DFT results

Ba₂AgP₂ (space group C2/m, monoclinic) by r2SCAN+rVV10 => nearest-neighbour spacing d(P–P) 2.26 Å, shortest Ag–P bond length 2.53 Å, shortest Ba–P bond length 3.25 Å
V₂IrB₂ (space group Pnnm, orthorhombic) by r2SCAN => nearest-neighbour spacing d(B–B) 1.78 Å, shortest Ir–B bond length 2.15 Å, shortest V–B bond length 2.24 Å